formula	space group	case	method	E$_{strain}$ [meV per atom]	average in-plane stress (σ$_{xx}$ + σ$_{yy}$)/2 (tensile > 0) [GPa]
CaPb$_2$SnTe$_4$	P4/mmm, #123	under biaxial strain of +2.4% in the (001) plane, other dimensions fixed	TPSS	12.25	2.362